Calculated properties

compound	space group	system	method	remark	mean electron effective mass [m_e]
Cs$_{2}$RbKCl$_{3}$F	Pm, no. 6	-	DFT-PBEsol	-	0.44
Mg$_{4}$ZnCdSe$_{6}$	C2/m, no. 12	-	DFT (r2SCAN)	doubtful	0.28
AgInSeTe	Cc, no. 9	-	DFT (r2SCAN)	-	0.06
Tl$_{2}$HSI	P4mm, no. 99	-	DFT-PBEsol	-	0.33
AlGeTe$_{3}$	P-31m, no. 162	-	rVV10	-	0.08
NaNCO	R3m, no. 160	at a pressure of 10 GPa	DFT (r2SCAN)	-	0.59
Mg6Te5S	Pm	-	DFT-PBEsol	-	0.21
GaNbO$_{4}$ (gallium niobate)	P2$_{1}$2$_{1}$2, no. 18	-	DFT (LDA)	-	1.06
MgHg$_{3}$O$_{4}$	Cmcm, no. 63	-	DFT (r2SCAN)	-	0.30
CaIn$_{2}$O$_{4}$ (calcium indate)	Fd-3m, no. 227	-	DFT (r2SCAN)	-	0.32
LiCd$_{2}$GaSe$_{4}$	I-4, no. 82	-	DFT (r2SCAN)	-	0.16
BeMg$_{3}$Se$_{2}$Te$_{2}$	Pmm2, no. 25	-	DFT-PBEsol	-	0.20